Calculated properties

Task: estimate the AM05 result for Mo4GaSe8 (I-4m2) (remark: doubtful: the smearing may have much effect on the result).
Answer: largest atomic spin magnetic moment 0.174 Bohr magnetons

Task: estimate the r2SCAN result for Hg replacing In (6-fold site) in brownmillerite-type Sr2In2O5 (site fraction 1/8).
Answer: largest atomic spin magnetic moment 0.231 Bohr magnetons

Q: What does PBEsol give for F replacing O (next to 1 Nb) in Mg3Nb2O8 (C2/m) (site fraction 1/16) (remark: doubtful: differences from other cells or methods may come from unequal k-meshes, smearings or other settings)?
A: The largest atomic spin magnetic moment is 0.402 Bohr magnetons.

Task: estimate the HSE06 result for the (010) surface of Pt3Ni2Al (Cmmm) (5.8 Å film) (remark: doubtful: the cells may be in different spin or electronic states, so their differences needn't come from the stated change).
Answer: largest atomic spin magnetic moment 1.477 Bohr magnetons